Computed values

Formula; Space group; Case; Functional; Remark; Result; measured
NaTl-type LiZn; Fd-3m; (111) surface, 10.7 Å film; PBE; -; work function 2.80 eV; -
MgAl3; Cmmm, No. 65; -; PBE; -; density of states within about 0.4 eV of the Fermi level 0.344 states/eV per atom; -
(0001)-oriented omega-phase Ti surface; -; 13.2 Å film; PBEsol; -; computed band gap 0.00 eV; bulk Ti (P63/mmc): band gap 0 eV (a metal, no gap)
Ba3C; P-31m; neutral Ba vacancy, 24-atom cell; PBE; -; "mean outward shift of the defect site's first shell of neighbours 0.366 Å; largest shift of a host atom 0.435 Å"; -
MgZnO2; Pmmn; (010) surface, 4.2 Å film; PBEsol; -; electron affinity 3.11 eV; -
CrSBr; Pmmn, No. 59; 2D form, 1 layer; LDA; -; ionization potential 5.73 eV; -
HfSSe; P3m1; -; LDA; -; computed smallest direct gap 1.511 eV; -
(110)-oriented PtNiZn2 surface; Pmmm, No. 47; 10.7 Å film; revPBE; doubtful: it includes the strain energy of another functional's geometry; surface energy 1.08 J/m2; -